| crystal | space group | system | theory | remark | formation energy for E_F in the middle of the band gap [eV] | most stable charge state with the Fermi level at midgap [e] | E_form at the VBM (q = +1) [eV] | E_form at the VBM (q = 0) [eV] | E_form at the VBM (q = -1) [eV] |
|---|---|---|---|---|---|---|---|---|---|
| InAlP2 | P-4m2 | C on Al's site, with the pure elements as reservoirs | HSE06 hybrid DFT | not checked against measurements | 5.64 | 1 | 4.51 | 5.89 | 7.38 |